Simulation summary

Compound; Space group; Case; Method; Remark; Surface energy [J/m²]
(2 1 1) Nb2FeB2 surface; No. 127; -; DFT-r2SCAN; -; 3.2
(1 1 1) Fe14CoSi surface; No. 65; -; DFT-r2SCAN; -; 2.5
TiVO3; R3c; (10-14) surface; DFT-r2SCAN; may be polar; 1.7
C14 TiZn2; P63/mmc; (11-21) surface; DFT-r2SCAN; -; 1.8
(1 1 -1) GdAsO3 surface; No. 14; -; DFT-r2SCAN; perhaps lowered by a distortion; 0.8
(10-10) Sr2Mg(CO3)3 surface; No. 159; -; DFT-r2SCAN; -; 0.7
(1 1 -1) PtIn surface; No. 12; -; DFT-r2SCAN; -; 1.1
(0 0 1) TaVMo surface; No. 74; -; DFT-r2SCAN; -; 3.1
(0001) KNbS2 surface; No. 194; -; r2SCAN+rVV10; -; 0.7
(01-12) SrAlSiH surface; No. 156; -; DFT-r2SCAN; may be polar; 1.0
(10-11) SrAuP surface; No. 194; -; r2SCAN+rVV10; -; 1.0
K3SbS3; P213; (201) surface; r2SCAN+rVV10; -; 0.4
(0 0 1) Ti2V3C4 surface; No. 12; -; DFT-r2SCAN; -; 2.4
(1 0 1) Mg2CoH5 surface; No. 129; spin polarisation off; DFT-r2SCAN; -; 0.6
KNiTiS3; P21/m; (11-1) surface; DFT-r2SCAN; -; 0.4
(10-14) LiGeCl3 surface; No. 161; -; r2SCAN+rVV10; -; 0.2
(1 1 1) Ho3ScO6 surface; No. 206; -; r2SCAN+rVV10; -; 1.3
(1 3 1) PrNiHg surface; No. 63; spin polarisation off; DFT-r2SCAN; -; 0.9
Pd9Si2; Pnma; (011) surface; DFT-r2SCAN; -; 1.6
(11-29) Au7Tl2 surface; No. 166; -; DFT-r2SCAN; perhaps lowered by a distortion; 0.6
shirokshinite (KNaMg2Si4O10F2); -; (0 0 1) surface; DFT-r2SCAN; -; 0.2
(21-31) Li6AgCd2 surface; No. 166; -; DFT-r2SCAN; -; 0.7
(21-30) FeCo3Ni3 surface; No. 176; -; DFT-r2SCAN; -; 2.4
Fe2Al3Si3; P21/c; (001) surface, no spin; DFT-r2SCAN; -; 1.8